| Compound | Space group | Case | Functional | Remark | Result |
|---|---|---|---|---|---|
| H-occupied O vacancy in amorphous In-Zn oxide with In:Zn = 1:5 | - | Fermi level at the conduction band minimum, against ½O2 and ½H2 | HSE06 (relaxed in HSE06) | a learned potential made the glass; not checked against measurements | standard deviation of the formation energy over sites, charge state +1 0.34 eV |
| HfZrO4 | Pc | vacant Zr site, polar orthorhombic phase, Hf and Zr in alternate (001) planes, charge -1, spin 1/2, about C1 symmetry | DD-PBE0 on HSE06 geometries | the state is in doubt | N↑ − N↓ summed over all Hf atoms 0.00 electrons; N↑ − N↓ summed over all O atoms 0.99 electrons; N↑ − N↓ summed over all Zr atoms 0.01 electrons |
| AlH3Cl* + CoCl* → AlH2Cl* + CoHCl* step on the (110) surface of CoAl with mixed Al/Co termination | - | - | optB88-vdW//rev-vdW-DF2 | this method puts whole depositions too far uphill; the program warned about an electronic state | ΔE_rxn (species adsorbed separately) -0.42 eV |
| MoO2(a) → MoO(a) + O(a) on the Mo(321) surface with a preadsorbed silicon density of 16.2 atoms/nm² | - | 1.11 nm² cell | optB88-vdW//rev-vdW-DF2 | the same calculation in rev-vdW-DF2 missed its lab check on clean surfaces' barriers; the barrier may be far too high, as the path may not begin at the reactant's lowest pose; the saddle has no imaginary mode on a rigid slab | Ea of the reverse step, with the products adsorbed apart as the reference 1.54 eV; change in apparent activation energy relative to the clean surface, both measured from the gas phase 2.10 eV |
| gas-phase dissociative ionization e⁻ + BH2(NEtMe) → BH(NEtMe) + H⁺ + 2 e⁻ | - | - | B2GP-PLYP-D3(BJ)//ωB97X-D3(BJ) | not checked against measurements | thermochemical reaction threshold ΔE(0 K) 18.03 eV |
| σ-Ta2Al | P42/mnm | - | rev-vdW-DF2 | - | minimum Al-Al distance 2.682 Å; nearest Al–Ta separation 2.774 Å; minimum Ta-Ta distance 2.577 Å |
| amorphous Ga2O3 | - | Ga atom (neighbours O at 1.86, 1.88 and 1.89 Å; nearest metal Ga at 2.92 Å; 1.85 Å from the defect) with the most spin in its sphere at an O vacancy (charge +1; the missing O was bonded to 3 Ga; nearest metals Ga at 1.8 Å, Ga at 1.8 Å, Ga at 1.9 Å, Ga at 3.4 Å and Ga at 3.5 Å) | HSE06 on r²SCAN geometries | a learned potential made the glass; this form is never the stable one in HSE06 | s-projected atomic spin population (PAW sphere) 0.133 electrons; atomic p spin population (PAW sphere) 0.120 electrons; local d spin magnetization in the PAW sphere 0.008 electrons |
| zincblende SiC | - | complex formed by a vacant Si site and substitutional O on the C site, 3C polytype, charge +1, spin 3/2, about C3v symmetry, nucleus: O with 3 Si at 1.84 to 1.85 Å, part of the defect, 3.5 Å from the atom with the most spin | r²SCAN on HSE06 geometries | a state with opposed spins is lower; not HSE06's ground state | quadrupolar coupling constant χ of oxygen-17 6.36 MHz; Voronoi spin population of the atom 0.024 electrons |